H out-diffusion at the stepped Ir(211) surface, 1.4 H atoms/nm², from its most stable site 2.15 to 4.3 Å deep to that up to 2.15 Å deep | r2SCAN+rVV10 on rescaled rev-vdW-DF2 geometries | overall barrier height excluding zero-point energy 0.36 eV
one N2 molecule on free-standing monolayer 1H-MoS2 with one S vacancy in the upper face | rev-vdW-DF2 on r2SCAN+rVV10 geometries (remark: r2SCAN+rVV10 missed its lab check on the few such cases measured; one such state, which may not be the lowest) | energy relative to the free gas (chemisorbed) 0.291 eV